Calculated properties

compound  system  theory  remark  result
reaction Co(CO)* → Co* + CO* on Co/Si-terminated CoSi(100) precovered with 13.7 Si per nm²  surface cell area 1.17 nm²  RPBE//rev-vdW-DF2  an adsorbed state may be short-lived; the barrier may be too high, as the path starts above the reactants' lowest state; the saddle has no imaginary mode on a rigid slab  reverse activation barrier from the separately adsorbed products 0.37 eV
the reaction SiH2Cl2* → SiH2Cl* + Cl* on Si-terminated CoSi2(111) precovered with 6.3 CH2CHCH2 per nm²  1.12 nm² cell  RPBE//rev-vdW-DF2  the surface itself rearranges; the layer rearranges into a higher form than its reference, and a lower one may exist; the search may have missed a lower arrangement of the layer; only an estimate, as no saddle converged  reverse activation barrier from the separately adsorbed products 7.36 eV
the reaction Ti(C6H6)2* → Ti(C6H6)* + C6H6* on Si-terminated C54-TiSi2(111) precovered with 17.6 Si per nm²  1.82 nm² cell  RPBE//rev-vdW-DF2  the surface itself rearranges; the layer rearranges into a lower form than its reference; an adsorbed state may be short-lived; the layer is metastable; DFT didn't follow the whole path  reverse activation barrier from the separately adsorbed products 1.92 eV
elementary step BH₃* → BH₂* + H* on Cl-covered Mo(110) with 5.3 preadsorbed Cl atoms per nm²  surface cell area 1.12 nm²  r²SCAN+rVV10//rev-vdW-DF2  the same calculation in rev-vdW-DF2 missed its lab check on clean surfaces' barriers; the layer rearranges into a higher form than its reference, and a lower one may exist  reverse activation barrier from the separately adsorbed products 0.63 eV
the reaction Ru(cyclo[CH2CHCHCHCHCH])* → Ru* + cyclo[CH2CHCHCHCHCH]* on Ru(0001) precovered with 9.8 O per nm²  1.02 nm² cell  RPBE//rev-vdW-DF2  the layer rearranges into a higher form than its reference, and a lower one may exist; an adsorbed state may be short-lived; the barrier may be too high, as the path starts above the reactants' lowest state; DFT didn't follow the whole path  reverse activation barrier from the separately adsorbed products 1.73 eV
the reaction C2H4* → CH2CH* + H* on Ir(111) precovered with 3.9 C per nm²  1.03 nm² cell  r²SCAN+rVV10//rev-vdW-DF2  the same calculation in rev-vdW-DF2 missed its lab check on clean surfaces' barriers; the layer rearranges into a lower form than its reference; the search may have missed a lower arrangement of the layer  reverse activation barrier from the separately adsorbed products 0.38 eV
Si₂Cl₆* → SiCl₂SiCl₃* + Cl* on Si-precovered Ni/Si-terminated NiSi(111) (2.6 Si/nm²)  surface cell area 1.16 nm²  RPBE//rev-vdW-DF2  -  reverse activation barrier from the separately adsorbed products 1.58 eV; energy of the transition state relative to the gas-phase reactant 1.16 eV
the reaction RhF* → Rh* + F* on Rh(111) precovered with 23.8 B per nm²  1.01 nm² cell  rev-vdW-DF2  this method missed its lab check on clean surfaces' barriers; the surface itself rearranges; the layer rearranges into a lower form than its reference; an adsorbed state may be short-lived; the layer has a lower arrangement that the search missed; the saddle has no imaginary mode on a rigid slab; counts from the reactant's rearranged layer  reverse activation barrier from the separately adsorbed products 1.61 eV
reaction Ni(Me-amd)2* → Ni(Me-amd)* + Me-amd* on Al/Ni-terminated NiAl(110) precovered with 4.9 CN per nm²  1.64 nm² cell, Me-amd: N,N'-dimethylacetamidinate  optB88-vdW//rev-vdW-DF2  the same calculation in rev-vdW-DF2 missed its lab check on clean surfaces' barriers; the saddle has no imaginary mode on a rigid slab; the barrier may be too low, as DFT didn't follow the whole path  reverse activation barrier from the separately adsorbed products 1.64 eV; energy of the transition state relative to the gas-phase reactant -3.04 eV
reaction Sc(cyclo[CCHCHCHCH])* → Sc* + cyclo[CCHCHCHCH]* on Al/Sc-terminated Al3Sc(111) precovered with 10.3 N per nm²  surface cell area 1.16 nm²  optB88-vdW//rev-vdW-DF2  the same calculation in rev-vdW-DF2 missed its lab check on clean surfaces' barriers; the surface itself rearranges; the barrier may be far too high, as the path may not begin at the reactant's lowest pose; the saddle has no imaginary mode on a rigid slab; the layer rearranges into a higher form than its reference, and a lower one may exist; may include a further rebuilding of the surface  reverse activation barrier from the separately adsorbed products 1.31 eV
decomposition of adsorbed CH₃CCHCCH₃ to adsorbed CH₃CCHCCH₂ and adsorbed H on aluminum-terminated θ-CuAl₂(001) with 10.9 preadsorbed oxygen atoms per square nanometer  surface cell area 1.46 nm²  RPBE//rev-vdW-DF2  the surface itself rearranges; the layer rearranges into a higher form than its reference, and a lower one may exist; the layer has a lower arrangement that the search missed; the barrier may be too high, as the path starts above the reactants' lowest state; may include a further rebuilding of the surface  reverse activation barrier from the separately adsorbed products 2.31 eV
(CH₃)₃CN(ads) → CH₃C(CH₂)(CH₃)N(ads) + H(ads) on MoSi₂(112) (tetragonal, Si termination, N precoverage 7.3 nm⁻²)  surface cell area 1.24 nm²  rev-vdW-DF2  this method missed its lab check on clean surfaces' barriers; the surface itself rearranges; the layer rearranges into a higher form than its reference, and a lower one may exist; the layer has a lower arrangement that the search missed; may include a further rebuilding of the surface  reverse activation barrier from the separately adsorbed products 2.41 eV